formula, method, remark, high-pressure-limit log₁₀(reaction efficiency per collision) at 100 °C, high-pressure-limit log₁₀(reaction efficiency per collision) at 200 °C, high-pressure-limit log₁₀(reaction efficiency per collision) at 300 °C, high-pressure-limit log₁₀(reaction efficiency per collision) at 400 °C
gas-phase reaction of Hf(N(CH3)2)4 with H2O2 to form Hf(N(CH3)2)3(OOH) and HN(CH3)2, transition-state theory with Eckart tunneling on ωB97M-V//ωB97X-D3(BJ), "this method missed its lab check on rates; part of the path wasn't followed, so the barrier may be higher; overstated, as the saddle lies below the reactants", 0.0, -0.4, -1.1, -1.7
gas-phase conversion of SiBr4 to SiBr3SiCl3 via silylation by SiHCl3 with release of HBr, transition-state theory with Eckart tunneling on ωB97M-V//ωB97X-D3(BJ), not checked against measurements, -44.7, -36.4, -31.0, -27.1